Calculated properties

| formula | symmetry | system | functional | remark | result |
|---|---|---|---|---|---|
| rhombohedral yttrium oxyfluoride | R-3m | C_O defect, Δμ_i = 0 for all elements, relative to the elemental phases | r2SCAN with HSE06 band edges | not checked against measurements | formation energy for E_F in the middle of the band gap 9.58 eV; defect charge state q (E_F at midgap) 1 e |
| ZB indium phosphide | - | Zr_In defect, Δμ_i = 0 for all elements, relative to the elemental phases | DFT-HSE06 | a hybrid suits this metal reservoir poorly; not checked against measurements | formation energy for E_F in the middle of the band gap -0.65 eV; defect charge state q (E_F at midgap) 1 e; charge-state +1 formation energy (E_F at the VB maximum) -1.35 eV; charge-state 0 formation energy (E_F at the VB maximum) 0.01 eV |
| rhombohedral lithium niobate | R3c | La_Nb defect, Δμ_i = 0 for all elements, relative to the elemental phases | r2SCAN with HSE06 band edges | not converged with the cell's size; not checked against measurements | formation energy for E_F in the middle of the band gap 2.25 eV; defect charge state q (E_F at midgap) -2 e |
| diamond-cubic germanium | - | Mo_Ge defect, Δμ_i = 0 for all elements, relative to the elemental phases | rev-vdW-DF2 with HSE06 band edges | an unsure finite-size correction; not checked against measurements | formation energy for E_F in the middle of the band gap 2.97 eV; defect charge state q (E_F at midgap) 0.00 e |
| ferroelectric orthorhombic zirconium dioxide | - | Si_i defect, Δμ_i = 0 for all elements, relative to the elemental phases | rev-vdW-DF2 with HSE06 band edges | a lower state may be missing; an unsure finite-size correction; not checked against measurements | formation energy for E_F in the middle of the band gap 1.27 eV; defect charge state q (E_F at midgap) 4 e |
| romarchite (tin monoxide) | - | Fe_Sn defect, Δμ_i = 0 for all elements, relative to the elemental phases | r2SCAN+rVV10 with HSE06 band edges | an unsure finite-size correction; not checked against measurements | formation energy for E_F in the middle of the band gap 0.74 eV; defect charge state q (E_F at midgap) 0.00 e |
| indium gallium zinc oxide | R3m | Pt_Zn defect, Δμ_i = 0 for all elements, relative to the elemental phases | rev-vdW-DF2 with HSE06 band edges | not checked against measurements | formation energy for E_F in the middle of the band gap 3.79 eV; defect charge state q (E_F at midgap) 1 e |
| LiNbO3-type lithium tantalate | - | As_i defect, Δμ_i = 0 for all elements, relative to the elemental phases | r2SCAN with HSE06 band edges | a lower state may be missing; the guest may have taken a host atom's site; not checked against measurements | formation energy for E_F in the middle of the band gap 1.50 eV; defect charge state q (E_F at midgap) 3 e |
| GaAl7N8 | Cm | B_i defect, chemically ordered alloy, elemental reservoirs (Δμ_i = 0 for all species) | r2SCAN with HSE06 band edges | a lower state may be missing; not checked against measurements | formation energy for E_F in the middle of the band gap 4.87 eV; defect charge state q (E_F at midgap) 2 e |
| Ge4Se3S | P-1 | Cl_Se defect, ordered alloy, 2i site 3-fold coordinated by Ge, average bond length 2.56 Å, elemental reservoirs | rev-vdW-DF2 with HSE06 band edges | not checked against measurements | formation energy for E_F in the middle of the band gap -0.31 eV; defect charge state q (E_F at midgap) 1 e |
| 2H-WSe2 | P63/mmc | interstitial Fe, with the pure elements as reservoirs | r2SCAN+rVV10 with HSE06 band edges | a lower state may be missing; not checked against measurements | formation energy for E_F in the middle of the band gap 2.49 eV; defect charge state q (E_F at midgap) 1 e |
| B3 aluminum arsenide | - | Mo_i defect, Δμ_i = 0 for all elements, relative to the elemental phases | rev-vdW-DF2 with HSE06 band edges | a lower state may be missing; not checked against measurements | formation energy for E_F in the middle of the band gap 3.06 eV; defect charge state q (E_F at midgap) 0.00 e |